Calculated properties

[rev-vdW-DF2] α-cristobalite SiO2(101) with 4.9 single silanols per nm², band of the bend of OH bonded to Si (mixed with the motion of the slab's own bonds; Si-O stretch of OH bonded to Si; the lower in wavenumber of 2 such; 2 modes per cell) at the reacting site before the step O-HfCl3* + N2H4 → O-HfCl2(NHNH2)* + HCl (earlier: HfCl4 binds at O-H and loses Cl as HCl), 1.6 nm² cell (remark: not checked against measurements; less sure, as it couples to atoms that were held): per-cell infrared absorption intensity for light polarized normal to the surface = 100 km/mol